Simulation summary

With PBE, we obtain for hexagonal lanthanum nickel tin hydride LaNiSnH$_2$ (space group P6$_3$/mmc, #194) (+3% axial strain in the [0001] direction) a mean transverse strain of -0.622 %.
Calculations on rhombohedral copper gold rhenium chloride CuAuReCl$_6$ (space group R3, #146) with PW91 (remark: doubtful: the gap is so narrow that the bands may be inverted) yield a hole mass (harmonic mean over directions) of 1.833 m_e.
With MACE-MPA-0 (machine-learned potential), we obtain for monoclinic S$_4$SiTl$_2$Zn (space group C2/m, #12) a lowest optical phonon at the zone centre (negative if imaginary) of 36.64 cm⁻¹.
Calculations on monoclinic copper iron iodide CuFeI$_4$ (space group Cm, #8) ((001) in-plane biaxial strain of -1.5%) with rev-vdW-DF2 yield a density of states within about 0.2 eV of the Fermi level of 1.089 states/eV per atom, a spin polarisation near the Fermi level of -34.73 %, a largest spin moment on one atom of 3.344 μB, an energy relative to the unstrained cell of 2.519 meV/atom and a mean in-plane stress, positive in tension of -0.889 GPa.
With LDA, we obtain for CdZnGe2O6 (space group R3) a calculated smallest direct gap of 1.669 eV.
With PET-MAD-S 1.6 (machine-learned potential), we obtain for B2 CaPd a volume of 21.4 Å³/atom.
With r2SCAN, we obtain for trigonal MoReS$_3$Se (space group P3m1, #156) a density of states within about 0.2 eV of the Fermi level of 0.377 states/eV per atom, a spin polarisation near the Fermi level of 54.01 % and a largest spin moment on one atom of 0.679 μB.
With PBEsol, we obtain for a 2D slab of platinum ditelluride an electron affinity of 4.05 eV.
With SevenNet-0 (machine-learned potential), we obtain for rhombohedral scandium indium oxide ScInO$_3$ (space group R32, #155) (under biaxial strain of +3% in the (0001) plane, other dimensions fixed) an energy relative to the unstrained cell of 27.04 meV/atom and a mean in-plane stress, positive in tension of 10.82 GPa.
Calculations on cubic germanium telluride ((001) in-plane biaxial strain of -3%) with MACE-MPA-0 (machine-learned potential) yield an energy relative to the unstrained cell of 24.38 meV/atom and a mean in-plane stress, positive in tension of -5.220 GPa.
Calculations on triclinic AsCd$_4$Cl$_2$P (space group P1, #1) with PBEsol yield a volume of 27.9 Å³/atom.
Calculations on tetragonal CN$_2$Nb$_3$Ru (space group I4mm, #107) (under 4 GPa pressure) with SevenNet-0 (machine-learned potential) yield a volume of 11.9 Å³/atom.